{"formula": "anatase TiO2 with 2 Y for Ti and 2 interstitial Li in 8 formula units", "case": "lowest arrangement found, stress-free, space group P-1, the ideal anatase cell's axes a ≤ b", "xc": "PBEsol on r2SCAN+rVV10 geometries", "remark": "not checked against measurements; the anatase cell is partly reconstructed", "site-averaged aa component of the Ti Born effective charge tensor [e]": 6.47, "average Z*bb(Ti) [e]": 5.70, "site-averaged BEC of Ti along c [e]": 5.33, "site-averaged aa component of the Y Born effective charge tensor [e]": 4.06, "average Z*bb(Y) [e]": 4.25, "site-averaged BEC of Y along c [e]": 3.90}
{"formula": "gas-phase reaction Mo(OiPr)6 → Mo(OH)(OiPr)5 + propene", "xc": "transition-state theory on r2SCAN-D4//PBE0-D3(BJ)", "remark": "not checked against measurements", "log10[k∞(200 °C)/s⁻¹]": -10.6, "log10[k∞(300 °C)/s⁻¹]": -6.3, "log10[k∞(400 °C)/s⁻¹]": -3.3}
{"formula": "gas-phase dissociative ionization e⁻ + TaCl4(NEt2) → TaCl3(NEt2) + Cl⁺ + 2 e⁻", "xc": "ωB97M-V//ωB97X-D3(BJ)", "remark": "not checked against measurements", "thermochemical threshold at 0 K [eV]": 16.70}
{"formula": "bare (110) face of NiAl", "case": "N atom (bonded to H and 2 C, and to Al of the surface) of intact adsorbed HNEt2, surface coverage 1.08 nm⁻²", "xc": "r2SCAN ΔSCF on r2SCAN+rVV10 geometries", "remark": "its lab check passed, but had no case like this", "N 1s core-level binding energy (CLBE, Fermi-level reference, aligned to one measured peak) [eV]": 399.97}